{"formula": "ZrN", "sg": "Fm-3m", "case": "free-standing 0.61 nm diameter [110] nanowire, 8 atoms per repeat, as Zr4N4", "xc": "RPBE on rescaled r2SCAN geometries", "smearing-broadened DOS(EF) for an in-gap Fermi level [states/(eV atom)]": 0.154}
{"formula": "substitutional F at the O site in a-InGaZnO with In:Ga:Zn = 1:4:1", "case": "at an O site originally bonded to Ga at 1.88 Å, Ga at 1.89 Å, Ga at 2.00 Å, Fermi level at the conduction band minimum, against ½F2 and ½O2", "xc": "HSE", "remark": "a learned potential made the glass; not checked against measurements; one site in one model; may include the glass's own relaxation; the ion has left its site, so it's more like an interstitial near a neutral vacancy; includes a lasting rearrangement of the glass", "E^f (q = -1) [eV]": 0.54}
{"formula": "low-cristobalite SiO2 (101) facet terminated by single silanols at 4.9/nm²", "case": "Cl atom (in Cl2HOSi; bonded to Si; one of 2 alike) of the adsorbed product of the step O-SiCl3* + H2O → O-SiCl2(OH)* + HCl (earlier: SiCl4 binds at O-H and loses Cl as HCl), coverage 0.61 per nm²", "xc": "PBEsol ΔSCF on r2SCAN+rVV10 geometries", "remark": "not checked against measurements; the product may have lower forms", "Cl 2p3/2 binding energy shift relative to Cl bonded to Si in gas-phase SiCl4 [eV]": -0.85}
{"formula": "free-standing wurtzite (P6_3mc) GaN(10-10) slab with 5 cation layers", "case": "bare", "xc": "one-shot HSE06 on r2SCAN+rVV10 orbitals and geometries", "remark": "not checked against measurements; the k-mesh can miss a band edge", "mean ionization potential (IP) of the top and bottom surfaces [eV]": 6.49, "EA (average of both surfaces) [eV]": 3.65, "calculated VBM–CBM gap (counting any surface states) [eV]": 2.83}
{"formula": "monoclinic zirconia", "case": "zirconium vacancy (V_Zr), charge -4, atom: O with 2 Zr at 1.93 to 2.02 Å, 2.2 Å from the defect", "xc": "PBEsol ΔSCF on r2SCAN geometries", "remark": "such values missed their lab check", "O 1s XPS chemical shift vs. the equivalent site in the defect-free crystal [eV]": -1.44, "O 1s core-level binding energy shift relative to the average over O sites in the perfect crystal [eV]": -1.66}
{"formula": "dissociative electron attachment to gas-phase RuF2(CO)4 yielding F⁻ and RuF(CO)4", "xc": "PBE0-D3(BJ)//ωB97X-D3(BJ)", "remark": "not checked against measurements", "thermochemical threshold at 0 K [eV]": 0.53}
{"formula": "tetragonal (P42/nmc) ZrO2 with Ga on 3.12% of the cation sites, Sc on 3.12% of the cation sites and compensating vacancies on 1.56% of the O sites", "case": "stress-free, one quasi-random Zr30GaScO63 cell", "xc": "HSE", "remark": "not checked against measurements", "pseudocubic short-axis length [Å]": 5.070, "second-longest pseudocubic lattice parameter [Å]": 5.070, "max(apc, bpc, cpc) [Å]": 5.178}
{"formula": "low-k organosilicate glass (SiCOH) with a 1:1 CH3:Si ratio (Si22C22O33H66 supercell)", "case": "one He atom, at one cell's bottleneck, centred 1.33 Å from the nearest atom of the undisturbed glass, closest contact He to H 2.20 Å", "xc": "rev-vdW-DF2 on r2SCAN+rVV10 geometries", "remark": "not checked against measurements; the glass is a bond-switching model", "overall permeation barrier along the optimal minimum-energy path (MEP) through the glass, referenced to the isolated gas species [eV]": 0.20, "energy barrier for diffusion along the easiest path through the glass (highest point minus lowest-energy site) [eV]": 0.25}
{"formula": "non-crystalline SiOₓ of composition x = 1.75 (Si40O70 cell)", "case": "reaction Si-O + NH3 → Si-NH2 + H-O of one molecule with one Si-O bond, at one 1.63 Å bond picked for a low transition state, with the attacked Si bonded to 4 O, and the leaving O to 2 Si at an angle of 137° to the bond, before the molecule comes", "xc": "r2SCAN+rVV10", "remark": "the glass is a bond-switching model", "Bader charge on Si at the site of attack [e]": 3.27, "Bader charge on the leaving O atom [e]": -1.62}
{"formula": "isolated neutral Be–Hf diatomic system", "case": "lowest electronic state found, relative to the separate atoms", "xc": "scalar-relativistic MP2", "remark": "not checked against measurements; lacks spin-orbit coupling, which matters here", "interaction energy at a separation of 2.2 Å [eV]": -0.475}
{"formula": "Si2H6 adsorbed on Mo/Si-terminated tetragonal MoSi2(110)", "xc": "rev-vdW-DF2", "remark": "this method missed its lab check; an adsorbate has partly split", "adsorption energy E_ads (negative = bound) [eV]": -2.16, "ΔEf [SiH4(g)/H2(g) reference] [eV]": -2.05}
{"formula": "gaseous RuO2H2⁺", "case": "doublet, rearranged, cation of: dihydridodioxoruthenium", "xc": "ωB97X-D3(BJ)", "energy of zero-point vibrations [eV]": 0.584, "min. harmonic vib. freq. [cm^-1]": 145, "ω_max (harmonic) [cm^-1]": 3243}
{"formula": "an isolated pair of neutral B and F atoms", "case": "lowest electronic state found, relative to the separate atoms", "xc": "scalar-relativistic LDA", "remark": "not checked against measurements", "interaction energy at a separation of 0.05 Å [eV]": 9366.6, "interaction energy at a separation of 0.07 Å [eV]": 6005.3, "interaction energy at a separation of 0.1 Å [eV]": 3610.5, "interaction energy at a separation of 0.125 Å [eV]": 2548.8, "interaction energy at a separation of 0.15 Å [eV]": 1873.5, "interaction energy at a separation of 0.2 Å [eV]": 1098.3}
{"formula": "an O vacancy near the interface of amorphous HfO2 on amorphous In3GaZn2O8", "case": "6.3 Å into the amorphous In3GaZn2O8 from interface 2, total charge 0, reaction: the O vacancy + H2 → 2 H on its cations", "xc": "r2SCAN + harmonic transition-state theory", "remark": "one path at one site in one model; may include a change elsewhere in the stack; only H's modes are counted; no tunnelling; not checked against measurements", "factor by which the forward reaction is faster with hydrogen than with deuterium at 125 °C": 2.7, "factor by which the forward reaction is faster with hydrogen than with deuterium at 400 °C": 2.2, "reverse-rate isotope ratio, H over D, at T = 125 °C": 1.8, "reverse-rate isotope ratio, H over D, at T = 400 °C": 1.6}
{"formula": "SiF3N(CH3)2 adsorbed on Si-terminated HfSi(210) (axes b < c < a)", "xc": "r2SCAN+rVV10//rev-vdW-DF2", "remark": "the same calculation in rev-vdW-DF2 missed its lab check on binding energies", "ΔG_ads (harmonic approximation, 200 °C, 10 Pa) [eV]": 0.35, "ΔG_ads (harmonic approximation, 300 °C, 10 Pa) [eV]": 0.63, "ΔG_ads (harmonic approximation, 400 °C, 10 Pa) [eV]": 0.91}
{"formula": "the aqueous equilibrium [Sn(H2O)5]²⁺ + C2H8N2 ⇌ [Sn(C2H8N2)(H2O)2]²⁺ + 3 H2O", "case": "ligand, in any protonation state: ethylenediamine", "xc": "ωB97M-V/SMD//B3LYP-D4 with 12 explicit outer waters plus a DLPNO-CCSD(T) correction found without them", "remark": "the same calculation in ωB97M-V/SMD missed its lab check; the method's mean absolute error on like measurements is 2.3 log units; a structure keeps a stray imaginary mode", "log K for binding at 25 °C": 8.9}
{"formula": "first intermediate in the aqueous cleavage of the Si-Ge bond of Si(OSiH3)3-GeH3 (a cluster model of SiGe under its native oxide) by HF", "case": "3 further explicit waters, etchant at 1 mol/L, associative path; at this point: adduct", "xc": "ωB97M-V/SMD//B3LYP-D4", "Si(central)–Ge(leaving) Wiberg index": 0.86, "IAO net charge q(Si) of the central atom [e]": 1.56, "leaving-germanium IAO charge [e]": 0.13, "Wiberg bond index (WBI) for the new Si-F bond": 0.44}
{"formula": "atomic H adsorbed on Si-terminated CoSi2(111) precovered with 1.3 Co(Cp) per nm²", "case": "1.49 nm² cell", "xc": "r2SCAN+rVV10//rev-vdW-DF2", "remark": "the same calculation in rev-vdW-DF2 missed its lab check on clean surfaces", "E_f [reference species: H2(g)] [eV]": -0.48}
{"formula": "gaseous Co(acac)2", "case": "name: bis(acetylacetonato)cobalt", "xc": "ωB97X-D3(BJ)", "energy of zero-point vibrations [eV]": 6.182}
{"formula": "gas-phase dissociation SnMeI → SnMe + I", "xc": "r2SCAN-D4//ωB97X-D3(BJ)", "remark": "not checked against measurements", "bond dissociation energy (BDE) at 0 K [eV]": 2.84}
{"formula": "elementary step HI(ads) + Br(ads) → HBr(ads) + I(ads) on W(110)", "xc": "harmonic transition-state theory on rev-vdW-DF2", "remark": "this method missed its lab check on barriers", "log10(kf/s⁻¹) at 200 °C, per site at unit coverages": 10.6, "log10(kf/s⁻¹) at 300 °C, per site at unit coverages": 10.9, "log10(kf/s⁻¹) at 400 °C, per site at unit coverages": 11.1, "300 °C reverse rate constant per site at unit coverages, log10(k/s⁻¹)": 11.2}
{"formula": "gaseous Hf(OMe)4(NHMe2)", "case": "name: (dimethylamine)tetramethoxohafnium", "xc": "ωB97X-D3(BJ)", "energy of zero-point vibrations [eV]": 7.124}
{"formula": "unsupported (101) nanosheet comprising 8 cationic layers of orthorhombic Pca21-Hf0.5Zr0.5O2", "case": "polar axis c, Hf and Zr in alternate planes, with 1 × (O replaced by NH) on each face per 37 Å² cell", "xc": "r2SCAN+rVV10", "remark": "not checked against measurements", "average bond distance in metal layer 1 counting from the positively polarised surface [Å]": 2.072, "average bond distance in metal layer 2 counting from the positively polarised surface [Å]": 2.138, "average bond distance in metal layer 3 counting from the positively polarised surface [Å]": 2.131, "average bond distance in metal layer 4 counting from the positively polarised surface [Å]": 2.128, "average bond distance in metal layer 5 counting from the positively polarised surface [Å]": 2.128, "average bond distance in metal layer 6 counting from the positively polarised surface [Å]": 2.137}
{"formula": "SiH2Cl adsorbed on the Ni/Si-terminated (111) surface of NiSi at an acetylacetonate precoverage of 1.9 nm⁻²", "case": "1.54 nm² cell, acac: acetylacetonate", "xc": "optB88-vdW//rev-vdW-DF2", "remark": "the same calculation in rev-vdW-DF2 missed its lab check on clean surfaces; the clean surface's cell may differ in width", "change in adsorption energy relative to the clean surface (positive = weaker binding) [eV]": 0.25}